Calculated properties

1. La₃Pd₃Ge in Imm2, No. 44: r²SCAN magnetic moment 0.00 Bohr magnetons per atom
2. TaGa₂Ge₂ in Pmma, No. 51: a learned potential, harmonic, on a structure that the potential relaxed and DFT didn't lowest Γ-point optical phonon frequency from a machine-learned potential (negative if imaginary) 10 cm-1, ω_max(Γ) (MLIP, no LO-TO splitting) 331 cm-1, lowest cell-doubling zone-boundary phonon frequency (MLIP, imaginary modes shown as negative) 4 cm-1, wavenumber of the largest imaginary mode from a machine-learned force field (written as negative, 0 if absent) 0 cm-1, highest phonon frequency from a machine-learned interatomic potential 331 cm-1, ⟨ω_ph⟩ (ML potential) 167 cm-1
3. V₂O₅ in P2₁/m, No. 11: r²SCAN+U+rVV10 enthalpy of formation -2.22 eV/atom [expt.: V2O5 (Pmmn): formation enthalpy = -1552 kJ/mol (298 K)]
4. Pt3Se2 in P-1: r²SCAN+rVV10 atomic volume 18.2 Å3/atom
5. Zr₅N₆ in Cmcm, No. 63: r²SCAN enthalpy of formation -1.85 eV/atom
6. MnFeCo in P-3m1, double counting: fixed, kelvin: 600: r²SCAN+DMFT at 600 K with a fixed double counting, paramagnetic energy gap from paramagnetic DMFT 0.0 eV, largest persistent on-site moment along one axis in the paramagnetic DMFT solution 2.56 Bohr magnetons, largest single-axis instantaneous local moment from dynamical mean-field theory 3.04 Bohr magnetons
7. MgWN₂ in P2₁/m, No. 11: r²SCAN enthalpy of formation -0.83 eV/atom
8. CoNiAs in Amm2, No. 38: r²SCAN enthalpy of formation -0.10 eV/atom